crystal	space group	method	calculated band gap [eV]
GaIn3N4	No. 115	DFT (r2SCAN)	0.19